First-principles data

When a perovskite SmVO3(121) slab is calculated with r²SCAN, the adsorption energy of undissociated CH4 with the run's XC functional is -0.15 eV. We ran r2SCAN+rVV10 on CoZn15Sn16Sb16As16 [P1, No. 1] and found that its highest magnetic moment on any atom is 2.06 μ_B, its saturation magnetization is 0.00 T and its energetic preference for ferromagnetism over the lowest-lying alternative ordering is -11 meV per magnetic atom.